At the r2SCAN level, InRu$_{4}$Zr$_{5}$ (P4/mmm, tetragonal) shows a lattice constant a of 3.244 Å, a lattice constant c of 17.39 Å, a density of 8.851 g/cm³, a mean distance to the nearest neighbour of 2.845 Å, a shortest distance from Zr to its first shell of neighbours of 2.805 Å and a longest distance from Zr to its first shell of neighbours of 3.264 Å.
At the r2SCAN level, Sn$_{3}$TiS$_{4}$Te$_{4}$ (C2, monoclinic) ((100) in-plane biaxial strain of -0.75%) shows a lattice constant a of 12.99 Å, a lattice constant b of 7.741 Å, a lattice constant c of 7.663 Å, a density of 5.189 g/cm³, a mean distance to the nearest neighbour of 2.627 Å and a shortest distance from S to its first shell of neighbours of 2.405 Å.